With PBEsol, we obtain for ordered Mg0.375Zn0.625Te (space group Pm) a hole effective mass m_h* harmonically averaged over directions of 0.302 m_0. Calculations on CSn2SiO8 (space group P3m1) with PBEsol (remark: doubtful) yield a hole effective mass m_h* harmonically averaged over directions of 3.406 m_0. With LDA, we obtain for Rb2S3 (space group Cmc2_1) (+1% isotropic strain within the (100) plane) (remark: doubtful: the differences between the cells may be largely numerical noise or rounding) a hole effective mass m_h* harmonically averaged over directions of 3.088 m_0. Calculations on cubic Li3Bi (uniaxial strain ε = -1.5% along [111]) with PBEsol yield a hole effective mass m_h* harmonically averaged over directions of 0.185 m_0, a strain energy of 1.434 meV atom⁻¹ and a stress along the uniaxial loading direction (positive for tension) of -1.406 GPa. With PBEsol, we obtain for BaSrSnTiO6 (space group Pmmm) (uniaxial strain ε = +1% along [001]) a hole effective mass m_h* harmonically averaged over directions of 1.070 m_0, a strain energy of 0.964 meV atom⁻¹ and a stress along the uniaxial loading direction (positive for tension) of 2.570 GPa. Calculations on ordered Ga0.8Al0.2As (space group I-4m2) with PBE yield a hole effective mass m_h* harmonically averaged over directions of 0.077 m_0, a Voigt–Reuss–Hill shear modulus of 40.58 GPa, a Hill-averaged Young's modulus of 99.98 GPa, a Poisson's ratio ν_H in the Hill approximation of 0.232 and a hardness (Vickers, empirical estimate) of 6.128 GPa. Calculations on Ag5FBr4 (space group I4/mmm) with PBE (remark: doubtful) yield a hole effective mass m_h* harmonically averaged over directions of 8.486 m_0. Calculations on CsRbTeI6 (space group F-43m) (+4.5% uniaxial strain along [001]) with SCAN (remark: doubtful) yield a hole effective mass m_h* harmonically averaged over directions of 0.756 m_0. Calculations on ordered W0.75Mo0.25S2 (space group Imm2) (+1.5% [100]/[010] shear strain) with GFN1-xTB (tight binding) yield a hole effective mass m_h* harmonically averaged over directions of 1.014 m_0. Calculations on ferroelectric orthorhombic ZrO2 (-2% isotropic strain within the (001) plane) with r2SCAN+rVV10 (remark: doubtful) yield a hole effective mass m_h* harmonically averaged over directions of 2.401 m_0. With PBEsol, we obtain for o-HfO2 (space group Pca2_1) (-2% isotropic strain within the (001) plane) (remark: doubtful) a hole effective mass m_h* harmonically averaged over directions of 1.290 m_0 and a strain energy of 14.40 meV atom⁻¹. With PBEsol, we obtain for AlB3N2P2 (space group R3m) a hole effective mass m_h* harmonically averaged over directions of 0.400 m_0. Calculations on Na2HgF4 (space group I4/mmm) (at a pressure of 2 GPa) with r2SCAN yield a hole effective mass m_h* harmonically averaged over directions of 0.829 m_0. Calculations on NaLiTaNbO6 (space group C2) (+2% isotropic strain within the (100) plane) with PBE (remark: doubtful) yield a hole effective mass m_h* harmonically averaged over directions of 2.371 m_0. Calculations on Ag2TeO3 (space group C2/m) with PBE (remark: doubtful) yield a hole effective mass m_h* harmonically averaged over directions of 1.326 m_0. With WC, we obtain for YScAlN3 (space group Imm2) a hole effective mass m_h* harmonically averaged over directions of 0.417 m_0. Calculations on HgBe3S4 (space group Pm) (at a pressure of 4.5 GPa) with r2SCAN yield a hole effective mass m_h* harmonically averaged over directions of 0.633 m_0. With PBEsol, we obtain for TiO2 (space group P6_422) (remark: doubtful) a hole effective mass m_h* harmonically averaged over directions of 1.648 m_0. Experimentally, TiO2 (anatase, I41/amd) has a hole mass of 0.8 m_e. With LDA, we obtain for Zn3S2Se (space group P3m1) (+2.4% biaxial strain in the (11-20) plane, other dimensions held) a hole effective mass m_h* harmonically averaged over directions of 0.274 m_0. Calculations on NaAgLi2H8N4 (space group C2) (+3.6% uniaxial strain along [001], other dimensions held) with vdW-DF2 yield a hole effective mass m_h* harmonically averaged over directions of 1.742 m_0. Calculations on BiSb3SeTe5 (space group Cm) with r2SCAN+D3(BJ)-ATM yield a hole effective mass m_h* harmonically averaged over directions of 0.207 m_0. With PBE, we obtain for CsCdF2I (space group Pmmm) (+0.5% biaxial strain in the (001) plane) a hole effective mass m_h* harmonically averaged over directions of 0.740 m_0, a strain energy of 0.167 meV atom⁻¹ and a mean in-plane stress σ_∥ (positive = tensile) of 0.300 GPa. Calculations on BAlAsSb (space group P3m1) with PBE yield a hole effective mass m_h* harmonically averaged over directions of 0.231 m_0, a Voigt–Reuss–Hill shear modulus of 53.23 GPa, a Hill-averaged Young's modulus of 129.8 GPa, a c11 of 155.6 GPa and a c12 of 39.29 GPa. With LDA, we obtain for Ba2PbTi3O9 (space group P4/mmm) (remark: doubtful) a hole effective mass m_h* harmonically averaged over directions of 1.545 m_0.